| crystal | space group | system | functional | result |
|---|---|---|---|---|
| CuNiCoTi | - | (110)-cut slab, t ≈ 8 Å, outermost Cu atoms replaced with Mo | HISS | density of states within about 0.2 eV of the Fermi level 0.472 states/eV per atom |
| Au7Pd | #225 | - | GGA-PBEsol | bulk modulus 181 GPa |
| ZnWO4 | P2/c | - | DD-r²SCANH | calculated widest gap near the Fermi level 4.803 eV; calculated gap between filled and empty levels 4.803 eV |
| ZnPtSrBa (11-20) | #160 | 6.7 Å slab | rMS-RPBEl | calculated band gap 0.0 eV |